## BiLa6O6Sb in Cm
HSE06 results
V/N: 22 A^3/atom

## Al2HgPo4 in I-4, +1% biaxial strain in the (001) plane
r2SCAN results
V/N: 36 A^3/atom

## TiGe3 in Cmcm
MACE-MPA-0 (machine-learned potential) results
V/N: 17 A^3/atom

## ZrMo2Si3C6 in P3m1
PBEsol results
V/N: 12 A^3/atom